{"formula": "Au2ScRuO6", "sg": "C2", "xc": "r2SCAN", "largest atomic moment [μB]": 1.29, "magnetisation [T]": 0.01, "size of the spin polarisation at Fermi level [%]": 60, "lead of parallel spins over the best other order [meV per magnetic atom]": -34}
{"formula": "Cr2 N1", "sg": "P-31m, trigonal", "xc": "r2SCAN", "largest atomic moment [μB]": 1.99, "magnetisation [T]": 0.00, "size of the spin polarisation at Fermi level [%]": 0.00, "lead of parallel spins over the best other order [meV per magnetic atom]": -217}
{"formula": "Cu2 Fe1 O7 Rh1 Sc2", "sg": "R3m, rhombohedral", "xc": "r²SCAN+U", "largest atomic moment [μB]": 3.75, "magnetisation [T]": 0.00, "lead of parallel spins over the best other order [meV per magnetic atom]": -260}
{"formula": "Ti3Cr3Ge2Si", "sg": "P-62m", "xc": "r2SCAN", "largest atomic moment [μB]": 2.23, "magnetisation [T]": 0.43, "size of the spin polarisation at Fermi level [%]": 26, "lead of parallel spins over the best other order [meV per magnetic atom]": 83}
{"formula": "C1 Fe1 Th1", "sg": "P4_2/mmc, tetragonal", "xc": "r2SCAN", "largest atomic moment [μB]": 2.10, "magnetisation [T]": 0.00, "size of the spin polarisation at Fermi level [%]": 0.00, "lead of parallel spins over the best other order [meV per magnetic atom]": -171}
{"formula": "BiPd2ZrS6", "sg": "P-3m1", "xc": "r²SCAN+rVV10", "remark": "the magnetic order is undecided", "largest atomic moment [μB]": 0.10, "magnetisation [T]": 0.03, "size of the spin polarisation at Fermi level [%]": 5, "lead of parallel spins over the best other order [meV per magnetic atom]": 1}
{"formula": "AgCuFeAlTe4", "sg": "Pmm2", "xc": "r²SCAN+rVV10", "largest atomic moment [μB]": 3.41, "magnetisation [T]": 0.00, "lead of parallel spins over the best other order [meV per magnetic atom]": -325}
{"formula": "Cl13 P1 Re2", "sg": "P2_1/m, monoclinic", "xc": "r²SCAN+rVV10", "largest atomic moment [μB]": 1.34, "magnetisation [T]": 0.00, "lead of parallel spins over the best other order [meV per magnetic atom]": -64}